orthorhombic Nb₂VW₉ in Immm, No. 71 by BLYP (remark: doubtful: it includes the strain energy of another functional's geometry) => energy relative to the composition-weighted average of VW₃ and NbW₃ in their Fm3̄m forms 7.903 meV atom⁻¹